First-principles data

According to r2SCAN+rVV10, a neutral Pb atom on Ge's site in Cl-covered Ge(001)-2×1 (1.28 nm² cell) has a mean Pb-host bond distance (Pb in the 6th atomic layer) of 2.64 angstrom and an average Pb bond length to host neighbours, layer 9 of 2.63 angstrom.